crystal	space group	case	functional	defect formation energy [eV]
Cu2InGaO4	Pmma	neutral Ga vacancy, 32-atom cell, from the pure elements	DFT-PBE	6.2